## P6/mmm TaB2(10-11) on Fd-3m LaMg2(110)
r2SCAN+rVV10 results
work of separation per unit area: 2.63 J m-2
shortest nearest-neighbour distance across the interface: 2.43 Å
ΔΦ (TaB$_2$ relative to LaMg$_2$): 1.36 eV

## hexagonal SrAs(10$\bar{1}$0)/tetragonal CuInS$_2$(101) interface
r2SCAN+rVV10 results
work of separation per unit area: 1.30 J m-2
shortest nearest-neighbour distance across the interface: 2.70 Å
interface dipole: -2.38 eV

## hexagonal Re(10$\bar{1}$0)/orthorhombic DyCl$_3$(010) interface
r2SCAN+rVV10 results
remark: this method failed a lab check: work of separation
work of separation per unit area: 0.408 J m-2

## rhombohedral KPrO$_2$(0001)/cubic Ge(111) interface
r2SCAN+rVV10 results
work of separation per unit area: 0.483 J m-2
shortest nearest-neighbour distance across the interface: 3.54 Å
interface dipole: -3.70 eV

## TaN(10$\bar{1}$0) [P$\bar{6}$m2]/cubic SrSe(100) interface
r2SCAN+rVV10 results
remark: this method failed a lab check: work of separation
work of separation per unit area: 0.543 J m-2

## rhombohedral Sb$_2$Te$_3$(0001)/rhombohedral Sr$_3$V$_2$O$_8$(0001) interface
r2SCAN+rVV10 results
work of separation per unit area: 0.295 J m-2
shortest nearest-neighbour distance across the interface: 3.38 Å
interface dipole: 0.581 eV

## cubic SiC$_2$N$_4$(110)/monoclinic Y$_2$SiO$_5$(20$\bar{1}$) interface
r2SCAN+rVV10 results
work of separation per unit area: 0.806 J m-2
shortest nearest-neighbour distance across the interface: 1.60 Å
interface dipole: -0.0113 eV

## Im-3m Mo(100) on Pm-3m CoAl(100)
r2SCAN+rVV10 results
work of separation per unit area: 5.55 J m-2
shortest nearest-neighbour distance across the interface: 2.31 Å
ΔΦ (Mo relative to CoAl): -0.463 eV

## I-42d AgAlSe2(101) on P4/nmm LaOF(101), fit 2
r2SCAN+rVV10 results
work of separation per unit area: 0.731 J m-2
shortest nearest-neighbour distance across the interface: 1.72 Å
interface dipole: 1.02 eV

## Pnma CaSc2O4(100) on P-3m1 ZrSe2(0001), fit 2
r2SCAN+rVV10 results
work of separation per unit area: 0.342 J m-2
shortest nearest-neighbour distance across the interface: 2.87 Å
interface dipole: -0.607 eV

## P6/mmm TaB2(10-11) on P63/mmc Co(0001)
r2SCAN+rVV10 results
work of separation per unit area: 4.18 J m-2
shortest nearest-neighbour distance across the interface: 2.07 Å
ΔΦ (TaB$_2$ relative to Co): -0.569 eV

## cubic PtP$_2$(110)/orthorhombic CaSnO$_3$(001) interface, coincidence cell 2
r2SCAN+rVV10 results
work of separation per unit area: 1.94 J m-2
shortest nearest-neighbour distance across the interface: 1.54 Å
interface dipole: 0.781 eV

## orthorhombic YScO$_3$(100)/cubic LaN(100) interface
r2SCAN+rVV10 results
work of separation per unit area: 1.04 J m-2
shortest nearest-neighbour distance across the interface: 2.26 Å
interface dipole: 0.627 eV

## Im-3m K(110) on Fd-3m MgSc2S4(110)
r2SCAN+rVV10 results
remark: this method failed a lab check: work of separation
work of separation per unit area: 0.938 J m-2

## P63/mmc Tl(0001) on R-3c In5Cl9(01-12), fit 2
r2SCAN+rVV10 results
remark: this method failed a lab check: work of separation
work of separation per unit area: 0.261 J m-2

## trigonal HfS$_2$(0001)/tetragonal InGaP$_2$(100) [zincblende (110)] interface
r2SCAN+rVV10 results
work of separation per unit area: 0.247 J m-2
shortest nearest-neighbour distance across the interface: 3.14 Å
interface dipole: 0.119 eV